{"compound": "gamma-MoNi3", "method": "DFT (LDA)", "formation energy [eV/atom]": -0.2}
{"compound": "monoclinic N4 S5", "space_group": "P21", "method": "rVV10", "formation energy [eV/atom]": 0.6}
{"compound": "trigonal Mo2 Rh1 S2 Se4", "space_group": "P3m1", "method": "DFT-HSE06", "remark": "doubtful: it includes the strain energy of another functional's geometry", "formation energy [eV/atom]": -0.5}
{"compound": "monoclinic Hg3 Pb1 Se3 Te1", "space_group": "Cm", "method": "DFT (LDA)", "formation energy [eV/atom]": -0.2}
{"compound": "tetragonal Be1 Hg2 Mg1 Te4", "space_group": "P-4m2", "method": "DFT-HSE06", "formation energy [eV/atom]": -0.5}
{"compound": "trigonal Hf1 Pt1 Se6 Sn1", "space_group": "P312", "method": "DFT-r2SCAN", "remark": "doubtful: it includes the strain energy of another functional's geometry", "formation energy [eV/atom]": -0.8}
{"compound": "cubic As1 Bi3 In4", "space_group": "P-43m", "method": "DFT-r2SCAN", "formation energy [eV/atom]": -0.1}
{"compound": "orthorhombic C1 N1 Rb1", "space_group": "Pmmn", "experiment": "C1 N1 Rb1 (Fm-3m): formation enthalpy -117 kJ/mol (298.15 K)", "method": "optB88-vdW", "formation energy [eV/atom]": -0.4}
{"compound": "SrNiMn2", "space_group": "R3m", "method": "DFT-r2SCAN", "remark": "not the ground state", "formation energy [eV/atom]": 0.1}
{"compound": "AgScS2", "space_group": "P-4m2", "method": "DFT (LDA)", "remark": "doubtful: it includes the strain energy of another functional's geometry", "formation energy [eV/atom]": -1.2}
{"compound": "hexagonal NbB2", "experiment": "formation enthalpy -251.2 kJ/mol, or -0.8678 eV/atom (298 K)", "method": "PET-OMat-S (machine-learned potential)", "formation energy [eV/atom]": -0.7}
{"compound": "MgTiAgIn", "space_group": "P4mm", "method": "SG4", "formation energy [eV/atom]": -0.1}